| compound | space group | system | method | remark | result |
|---|---|---|---|---|---|
| stannite Cu2ZnSnS4 | - | substitutional Pt impurity at the Zn site, 1/4 substitution | r2SCAN+rVV10 | doubtful: the moment doesn't fit the electron count, so bands are partly filled on this k-mesh | total magnetization of the cell 0.645 μB; maximum local spin moment 0.190 μB |
| SrPd2Ga | R-3m | neutral Sr vacancy (16-fold site), 48-atom cell | GGA-PBEsol | - | average DOS within approximately ±0.4 eV of the Fermi level 0.397 states/eV per atom |
| Hf3ZrCN2 | R3m, #160 | - | r²SCAN | - | unit-cell edge length a 3.236 Å; cell length c 31.81 Å; calculated density 11.51 g/cm^3; avg. NN distance r_NN 2.257 Å; smallest interatomic separation 2.216 Å |
| MnIr4 | I4/m, #87 | - | LDA | not the ground state; doubtful: it includes the strain energy of another functional's geometry | formation energy from the elements -0.02 eV/atom |
| ordered InSe0.5S0.5 | P6_3mc, #186 | isolated sheet, layer count 2 | PBEsol+D3(BJ) | - | calculated band-gap energy 1.18 eV |
| TiPdGe | P31m | Si substituting for Pd, 1 in 9 | GGA-PBEsol | - | average DOS within approximately ±0.4 eV of the Fermi level 0.676 states/eV per atom |
| ordered Ga0.8Al0.2As | I-4m2, #119 | substitutional Te impurity at the As site (site 1 of 3), 1/15 substitution | GGA-PBEsol | - | substitutional energy 1.09 eV |
| SrPb2Te3 | P-3m1, #164 | neutral missing Te atom (next to 6 Pb), supercell of 24 atoms | r2SCANh | - | calculated widest gap in the density of states around E_F 1.366 eV; calculated energy gap between occupied and unoccupied states 1.366 eV |
| Cs2OsCl6 | Fm-3m, #225 | neutral missing Cs atom, supercell of 36 atoms | GGA-PBEsol | - | average DOS within approximately ±0.4 eV of the Fermi level 0.454 states/eV per atom; spin polarization ratio near the Fermi energy -90.47 %; total magnetization of the cell 9 μB; maximum local spin moment 1.553 μB |
| BaH2O7Br2 | C2/c | - | r²SCAN | - | unit-cell edge length a 12.88 Å; b lattice parameter 7.940 Å; cell length c 9.062 Å |
| Zr5AgIn4 (101) surface | P4/mmm, #123 | thickness t = 9.2 Å | HSE | - | average DOS within approximately ±0.2 eV of the Fermi level 0.579 states/eV per atom |
| CoAuCu4Sn6 | P-3m1 | (10-10) surface, 10.6 Å film | r²SCAN | - | γ_surf 0.92 J m-2 |
| BaSn2O3 | Cmcm | - | MACE-MPA-0 (machine-learned potential) | - | VRH shear modulus G 16.66 GPa; isotropic Young's modulus in the Voigt–Reuss–Hill (VRH) scheme 42.89 GPa; Poisson's ratio ν_H in the Hill approximation 0.287; longitudinal acoustic velocity (polycrystalline average) 3.227 km/s; aggregate shear-wave velocity V_S 1.763 km/s; elastic Debye temperature θ_D 209.5 K |
| MgHfCuZn | F-43m | (110) surface, 4.5 Å film | GGA-PBEsol | - | work function φ 3.98 eV |
| Ag5Al7 | Pm | Pt substituting for Ag (site 4 of 5), 1 in 10 | r²SCAN | - | substitutional energy -2.19 eV |
| RhCo2Ni3Al6 | Amm2, #38 | neutral Rh antisite on the Co site (site 1 of 2), 24-atom host supercell, chemical potentials taken from the elemental phases | GGA-PBEsol | - | E_form -0.85 eV |
| LaIr3Ni2 | P6/mmm, #191 | substitutional Pd impurity at the Ni site, 1/12 substitution | optB88-vdW | doubtful: it includes the strain energy of another functional's geometry | substitutional energy 0.27 eV |
| ScHf5C6 | C2/m, #12 | substitutional Zr impurity at the Hf site (site 1 of 3), 1/20 substitution | PET-MAD-S 1.6 (machine-learned potential) | - | substitutional energy 0.15 eV |
| LuO2 | C2/m | Sc substituting for Lu, 1 in 8 | GGA-PBEsol | - | substitutional energy 0.18 eV |
| ordered La4As2.5P0.5 | I-4, #82 | substitutional Zr impurity at the La site (9-fold site), 1/16 substitution | GGA-PBEsol | doubtful | substitutional energy 1.00 eV |
| Pt5Ag | P4/mmm, #123 | - | GGA-PBEsol | - | average DOS within approximately ±0.4 eV of the Fermi level 1.222 states/eV per atom |
| InGa2P2Sb (010) surface | Imm2, #44 | thickness t = 8.2 Å | r2SCAN+rVV10 | - | γ_surf 0.78 J m-2 |
| Pb3Sn2Se4Te (11-20) surface | R3m, #160 | thickness t = 4.3 Å | GGA-PBEsol | - | electron affinity (EA) 3.50 eV |
| V2Ti2O7 (010) surface | P-1, #2 | thickness t = 10.0 Å | HSEsol | - | electron affinity (EA) 4.84 eV |
| ordered Sn0.3Ge0.1Si0.6 | R3m, #160 | - | r²SCAN | - | calculated energy gap between occupied and unoccupied states 0.088 eV |
| PtGaAl4 | Fddd | - | WC | doubtful | average DOS within approximately ±0.4 eV of the Fermi level 0.250 states/eV per atom |
| Na5PuO6 | C2/m | neutral O vacancy (site 1 of 2), 36-atom cell | GGA-PBEsol | doubtful | maximum local spin moment 2.236 μB |
| Cd2Hg2STe3 | P1 | neutral Hg vacancy (next to 2 S and 2 Te), 32-atom cell, from the pure elements | HSE | doubtful: it includes the strain energy of another functional's geometry | E_form 2.34 eV |
| marcasite-type RuN2 | - | substitutional vanadium impurity at the Ru site, 1/8 substitution | GGA-PBEsol | - | average DOS within approximately ±0.4 eV of the Fermi level 0.530 states/eV per atom; spin polarization ratio near the Fermi energy 10.68 %; total magnetization of the cell 0.541 μB; maximum local spin moment 0.570 μB |
| RhAl5 | I4/mcm, #140 | substitutional Ag impurity at the Rh site, 12.5% Ag doping | r²SCAN | - | average DOS within approximately ±0.4 eV of the Fermi level 0.288 states/eV per atom |
| B3AlNAs3 | Amm2 | - | evGW0@r2SCAN | - | calculated band-gap energy 0.81 eV |
| Mg2BiN | R-3m | (11-20) surface, 6.6 Å film | GGA-PBEsol | - | γ_surf 1.22 J m-2 |